Simulation summary

revTPSS gives tin at the germanium position (Sn_Ge) in WGe₂ in I4/mmm, No. 139 (sublattice concentration 1/18) a density of electronic states g(E) within roughly 0.4 eV on either side of the Fermi level of 0.260 states/eV per atom.
PBE predicts that ordered In₀.₂Ga₀.₈Sb(11-20) surface in R3m, No. 160 (slab thickness = 6.7 Å) has a surface energy γ of 0.4 J/m^2.
HSE06 gives a (11-20)-cut slab of BiNaS₂ (~8 Å slab cut parallel to {110} of the cubic parent structure, with Y occupying the outermost Bi sites) a theoretical E_g (direct) of 3.568 eV.
LDA predicts that SnHfO₄ in Cmmm, No. 65 (remark: doubtful: it includes the strain energy of another functional's geometry) has a formation energy per atom of -2.9 eV per atom.